| formula | space group | system | functional | remark | work function [eV] | measured |
|---|---|---|---|---|---|---|
| Mn(001) | Fm-3m, No. 225 | 3.5 Å film | DFT (PBEsol) | doubtful | 4.08 | Mn (I-43m): work function 4.1 eV (photoelectric) |
| NiCu5(010) | C2/m, No. 12 | 11.3 Å film | DFT (PBEsol) | - | 4.61 | - |